SrAu2Al2 (I4/mmm) by r²SCAN -> ħω_p 6.19 eV, root-mean-square Fermi velocity 8.24 ×10⁵ m/s, resistivity–mean free path product (ρλ) 11.1 ×10⁻¹⁶ Ω m², minimum plasma frequency 5.87 eV, ω_p,max 6.35 eV, figure of merit ρλ along the optimal transport axis 10.4 ×10⁻¹⁶ Ω m²
Ac₃LaRb₄S₈ (R3̄m, no. 166) by r2SCAN+rVV10 -> energy separation ΔE to the next valence band 0.00 eV
Sr4Pt3Ge (Pmm2) by r²SCAN -> ħω_p 2.81 eV, root-mean-square Fermi velocity 4.54 ×10⁵ m/s, resistivity–mean free path product (ρλ) 32.4 ×10⁻¹⁶ Ω m², minimum plasma frequency 1.36 eV, ω_p,max 3.94 eV, figure of merit ρλ along the optimal transport axis 17.9 ×10⁻¹⁶ Ω m²
CoMn₃Sc₂ (C2/m, no. 12) by r²SCAN -> shortest Mn–Mn distance 2.50 Å, nearest-neighbour Mn–Co distance 2.54 Å, nearest-neighbour Sc–Co distance 2.87 Å